Simulation summary

compound & space group & functional & result \\
\hline
Ir2ZrSn & P63/mmc & r²SCAN & tin 5p occupation number per atom 2.7; normalized first moment of the occupied Sn 5p projected density of states about E$_{F}$ -4.12 eV \\
rhombohedral Au$_{2}$BiSb & R$\bar{3}$m, No. 166 & r2SCAN+rVV10 & antimony 5s occupation number per atom 1.8; normalized first moment of the occupied Sb 5s projected density of states about E$_{F}$ -9.39 eV; antimony 5p occupation number per atom 3.4; normalized first moment of the occupied Sb 5p projected density of states about E$_{F}$ -3.58 eV \\
SrSc4S6 & Cmcm & r²SCAN & scandium 3d occupation number per atom 1.8; sulfur 3p occupation number per atom 4.9; normalized first moment of the occupied S 3p projected density of states about E$_{F}$ -4.55 eV \\
triclinic C$_{7}$H$_{7}$BBr$_{2}$O$_{4}$ & P$\bar{1}$, No. 2 & r2SCAN+rVV10 & carbon 2p occupation number per atom 2.7; band center ε_2p − E$_{VBM}$ of occupied C states -4.79 eV; hydrogen 1s occupation number per atom 0.5; band center ε_1s − E$_{VBM}$ of occupied H states -6.46 eV; boron 2p occupation number per atom 1.3; band center ε_2p − E$_{VBM}$ of occupied B states -5.00 eV \\
monoclinic LaCu$_{2}$As$_{2}$O$_{4}$Se$_{2}$ & C2/m, No. 12 & r²SCAN & lanthanum 5d occupation number per atom 1.1; normalized first moment of the occupied La 5d projected density of states about E$_{F}$ -4.37 eV; lanthanum 4f occupation number per atom 0.2; normalized first moment of the occupied La 4f projected density of states about E$_{F}$ -3.19 eV; copper 3d occupation number per atom 9.7; normalized first moment of the occupied Cu 3d projected density of states about E$_{F}$ -2.27 eV \\
SmMoO4Br & P-1 & r²SCAN & samarium 5d occupation number per atom 1.2; band center ε_5d − E$_{VBM}$ of occupied Sm states -3.78 eV; molybdenum 4d occupation number per atom 3.4; band center ε_4d − E$_{VBM}$ of occupied Mo states -5.35 eV; oxygen 2p occupation number per atom 4.7; band center ε_2p − E$_{VBM}$ of occupied O states -3.68 eV \\
orthorhombic La$_{3}$Y$_{13}$ & Amm2, No. 38 & r²SCAN & lanthanum 5d occupation number per atom 2.5; normalized first moment of the occupied La 5d projected density of states about E$_{F}$ -1.06 eV; lanthanum 4f occupation number per atom 0.1; normalized first moment of the occupied La 4f projected density of states about E$_{F}$ -0.59 eV; yttrium 4d occupation number per atom 2.0; normalized first moment of the occupied Y 4d projected density of states about E$_{F}$ -0.91 eV \\
Cr2MnGeN & Pmm2 & r²SCAN & chromium 3d occupation number per atom 4.9; normalized first moment of the occupied Cr 3d projected density of states about E$_{F}$ -2.48 eV; manganese 3d occupation number per atom 5.5; normalized first moment of the occupied Mn 3d projected density of states about E$_{F}$ -3.27 eV; germanium 4s occupation number per atom 1.5; normalized first moment of the occupied Ge 4s projected density of states about E$_{F}$ -9.35 eV \\